DFT results

r²SCAN+rVV10 on rescaled rev-vdW-DF2 geometries gives near-surface N migration away from the bulk at stepped Rh(211) (weakest-bound N_ads of 7 per cell (9.9 atoms nm⁻²), starting 2.15–4.3 Å below the surface and ending in the first 2.15 Å below it, both at minimum-energy sites, coadsorbates staying on the surface) (remark: not checked against measurements; the slab may have a lower magnetic state; metastable, as a structure with another adatom moved lies lower; a whole plane shifted sideways, so it may depend on the slab's size) an overall barrier (without zero-point energy) of 0.96 eV. r²SCAN+rVV10 predicts that the reaction O-SiH(NMe2)(OH)* + H2O → O-SiH(OH)2* + HNMe2 (co-reactant's ligand exchange; following O-H* + SiH(NMe2)3 → O-SiH(NMe2)2* + HNMe2 and then O-SiH(NMe2)2* + H2O → O-SiH(NMe2)(OH)* + HNMe2; the grafted Si is bonded to one O of the surface) on α-cristobalite SiO2(101) with 4.9 single silanols per nm² (1.63 nm² cell) (remark: this method missed its lab check on barriers; a higher saddle may lie on the way; the path ends above the lowest product, and the step's own rise may be far lower) has an overall barrier (largest rise from any state to a later one, desorption included) of 0.92 eV. HSE06-D3(BJ)//r²SCAN+rVV10 predicts that the ligand transfer F* + SiCl(CH3)3 → Cl* + SiF(CH3)3, which hands Cl to a top Zn atom (originally bonded to 4 F and 1 O) on fluorinated wz-ZnO(10-10), 11.9 F nm⁻² (1.34 nm² slab cell) (remark: r2SCAN+rVV10 missed its lab check on barriers; a more strongly bound state lies off this path; the surface is metastable, as it has a lower form) has an overall barrier (largest rise from any state to a later one, desorption included) of 0.71 eV. r²SCAN+rVV10 predicts that the ligand transfer F* + GeCl4 → Cl* + GeFCl3, which hands Cl to a top Ga atom (originally bonded to 5 F) on GaF3(01-12) at its fivefold site (2.01 nm² cell) (remark: this method missed its lab check on barriers; a more strongly bound state lies off this path; the ligand ends on another atom) has an overall barrier (largest rise from any state to a later one, desorption included) of 0.69 eV.